Calculated properties

According to r2SCAN+rVV10, a surface Si atom (bonded to 3 N, and to C of the adsorbate; 0.2 Å below the adsorbate-free surface's top heavy atom; one of 3 alike) beside reacted AlMe3 (split into Al (on N) and 3 × CH3 (on Si)) on bare (0001) face of beta-Si3N4 (adsorbed at an areal density of 0.67/nm²) (remark: the surface is metastable, as it has a lower form; other products may be lower) has a shortest Si–N bond of 1.73 Å, a Si-N bond length (max) of 1.79 Å and an interatomic distance of the Si-C bond (substrate to adsorbate) of 1.87 Å.